First-principles data

## Ba2MoN3 (space group Cmce)
r2SCAN results
heat of formation: -1.00 eV atom⁻¹

## MoSe3 (space group P-62m)
r²SCAN+rVV10 results
net magnetic moment μ: 0.00 μB/atom

## BrCs3FFeI4 (space group Pc)
r²SCAN+U results
net magnetic moment μ: 0.00 μB/atom

## Mn2SBr2 (space group P-3m1)
r²SCAN+rVV10 results
heat of formation: -1.16 eV atom⁻¹

## Ba2FeRh4B4 (space group Fmmm)
r2SCAN results
net magnetic moment μ: 0.00 μB/atom

## Al3K3Mn5O18Sb (space group P1)
r²SCAN+rVV10 results
crystal density: 3.56 g/cm³
energy relative to competing phases: 65 meV/atom
E_coh: 5.19 eV atom⁻¹

## Be4NiO5 (space group Pmn21)
r²SCAN+U results
atomic volume: 7.5 A^3/atom

## Ag2S3SnZn (space group P21)
r²SCAN+rVV10 results
crystal density: 5.59 g/cm³
energy relative to competing phases: 28 meV/atom
E_coh: 3.43 eV atom⁻¹